Computed values

| crystal | symmetry | functional | result |
|---|---|---|---|
| Li4RhIrGa2 intermetallic | P-4m2 | r²SCAN | interband ε2 (3 eV) 7.9; interband ε2 (5 eV) 3.3 |
| KLiPb2Br6 | R3 | r2SCAN+SOC | valence spin splitting 20 meV; valence spin splitting coefficient α 0.30 eV Å; conduction spin splitting 240 meV; conduction spin splitting coefficient α 1.1 eV Å |
| scandium hafnium tantalum nitride (Sc2Hf3TaN6) | C2/m | r²SCAN | reflectance (450 nm) 71 %; reflectance (550 nm) 86 %; reflectance (633 nm) 89 %; reflectance (650 nm) 89 % |
| TlOH | P2_1 | r2SCAN+rVV10 | hole density of states mass 0.93 m_e; effective density of valence states at 300 K 2.2e+19 per cm³; distance to the next valence band 1.84 eV |
| C12H22CaO14 | C2 | HSE06 | theoretical least direct gap 6.72 eV; theoretical band gap with spin-orbit coupling 6.61 eV |
| Na4MnNp3N8 | P-1 | r²SCAN | electron density of states mass 2.2 m_e; effective density of conduction states at 300 K 8.2e+19 per cm³; distance to the next conduction band of its spin 0.11 eV; distance to the conduction bottom of the other spin 0.18 eV; hole mass 1.2 m_e; hole density of states mass 1.8 m_e |
| yttrium nickel antimonide (YNi2Sb) | P6_3/mmc | r²SCAN | absorption of a small sphere in water (400 to 700 nm) 18 μm²/μm³; absorption of a small sphere in water (700 to 1350 nm) 8.8 μm²/μm³ |
| sodium strontium iodide (Na6SrI8) | Fm-3m | r2SCAN+rVV10 | energy above hull 7 meV/atom; cohesive energy 2.92 eV/atom; density 3.89 g/cm³; formation energy with spin-orbit coupling -1.544 eV/atom |
| cesium sodium neptunium fluoride (Cs2NaNpF6) | Fm-3m | HSE06 | theoretical band gap 2.9 eV |
| MnRh6Ga intermetallic | P4/mmm | r²SCAN | nearest neighbours (Mn–Rh) 2.68 Å; nearest neighbours (Rh–Rh) 2.68 Å; nearest neighbours (Rh–Ga) 2.69 Å |
| Sc5Si2Te | I4/mcm | r²SCAN | electrons per atom (filled shells, Sc 3d) 2.0; band centre from the Fermi level (filled shells, Sc 3d) -1.62 eV; electrons per atom (filled shells, Si 3p) 3.3; band centre from the Fermi level (filled shells, Si 3p) -2.67 eV; electrons per atom (filled shells, Te 5s) 1.7; band centre from the Fermi level (filled shells, Te 5s) -13.02 eV |
| indium aluminum bromide (InAl2Br8) | C2/m | HSE06 | theoretical band gap 0.9 eV |
| MnNiRh14 | P4/mmm | r²SCAN | nearest neighbours (Ni–Rh) 2.66 Å; nearest neighbours (Rh–Rh) 2.67 Å; nearest neighbours (Mn–Rh) 2.68 Å |
| strontium beryllium iodide (SrBeI4) | P2_1/m | r2SCAN+rVV10 | mean Bader basin volume (Sr) 20.7 Å³; mean Bader basin volume (Be) 2.7 Å³; mean Bader basin volume (I) 50.8 Å³ |
| YCu3 intermetallic | Pmmn | r²SCAN | colour CIELAB (L*) 83; colour CIELAB (a*) 2; colour CIELAB (b*) 12; colour CIELAB (C*) 12 |
| CaGa6Te10 | C2 | r2SCAN+rVV10 | electrons per atom (filled shells, Ga 4s) 1.2; band centre from the valence band top (filled shells, Ga 4s) -6.95 eV; electrons per atom (filled shells, Ga 4p) 1.9; electrons per atom (filled shells, Te 5s) 1.7; band centre from the valence band top (filled shells, Te 5s) -10.81 eV; electrons per atom (filled shells, Te 5p) 4.3 |
| rubidium cadmium chloride (Rb4Cd3Cl10) | I4/mmm | HSE06 | theoretical band gap 3.6 eV |
| titanium rhodium antimonide (Ti10RhSb5) | I422 | r²SCAN | states at Fermi level with spin-orbit coupling 0.71 per eV per atom |
| CuInNpSe3 | Cmcm | r2SCAN+rVV10 | field gradient Vzz (Cu) 0.42 ×10²¹ V/m²; field gradient's asymmetry (Cu) 0.20; quadrupole coupling size (Cu) 2.25 MHz; highest NQR line (Cu) 1.13 MHz; field gradient Vzz (In) 1.61 ×10²¹ V/m²; field gradient's asymmetry (In) 0.57 |
| Fe2GaO2(BO3) | Pbam | r2SCAN+U | hole mass (along c) 1.6 m_e; hole mass (along a) 29 m_e |
| bismuth aluminum sulfide (BiAlS2) | P3m1 | r2SCAN+rVV10 | mean Bader charge (Bi) 0.51 e; mean Bader charge (Al) 2.37 e; mean Bader charge (S) -1.44 e |
| Er2V2O7 | Fd-3m | r2SCAN+U | net moment without 4f moments 2 μB per formula unit; magnetisation without 4f moments 0.19 T |
| LaCu2Al2 intermetallic | I4/mmm | r²SCAN | elastic constant (C11) 149 GPa; elastic constant (C12) 46.8 GPa; elastic constant (C13) 73.6 GPa; elastic constant (C33) 122 GPa; elastic constant (C44) 60.6 GPa; elastic constant (C66) 26.9 GPa |
| Ca3Ni4Al2 | C2/m | r²SCAN | unscreened plasma energy of free electrons 4.08 eV; least unscreened plasma energy over polarisations 2.33 eV; lowest plasmon 11.72 eV; plasmonic quality −ε1/ε2 at 633 nm 0.37; sunlight absorbed by an opaque piece 39 %; daylight through a 10 nm film 35 % |
| potassium chromium hydride (K2CrH5) | P4/mmm | r²SCAN | mean spins with what they induce (Cr) 3.03 μB |
| BaP5 | P21/m | r2SCAN+rVV10 | nearest neighbours (P–P) 2.13 Å; nearest neighbours (Ba–P) 3.17 Å |
| Mg3Ni4Sn2 | P-3m1 | r²SCAN | states at the Fermi level per eV per atom of its element (Ni 3d) 0.53; states at the Fermi level per eV per atom of its element (Sn 5s) 0.050; states at the Fermi level per eV per atom of its element (Sn 5p) 0.44 |
| neodymium rhodium germanide (NdRh2Ge2) | I4/mmm | r²SCAN | width of hyperbolic range 0.00 eV; mean interband ε2 from 800 to 2500 nm 30 |
| SrMgPt2Ga | I-4m2 | r²SCAN | colour CIELAB (L*) 79; colour CIELAB (a*) 2; colour CIELAB (b*) 9; colour CIELAB (C*) 9 |
| Ti3Sn intermetallic | Pm-3n | r²SCAN | absorption of a small sphere in water (400 to 700 nm) 15 μm²/μm³; absorption of a small sphere in water (700 to 1350 nm) 4.7 μm²/μm³ |
| RbInSe2O6 | Pnma | r²SCAN | gap slope with pressure 33.0 meV/GPa; theoretical gap slope with log volume -0.97 eV; theoretical least direct gap slope with log volume -0.97 eV; hydrostatic bulk modulus 29.4 GPa |
| Rb2Mn(SO4)2·6H2O | P21/c | r2SCAN+U | field gradient Vzz (Rb) 1.62 ×10²¹ V/m²; field gradient's asymmetry (Rb) 0.56; quadrupole coupling size (Rb) 5.23 MHz; highest NQR line (Rb) 2.74 MHz; field gradient Vzz (Mn) -2.82 ×10²¹ V/m²; field gradient's asymmetry (Mn) 0.55 |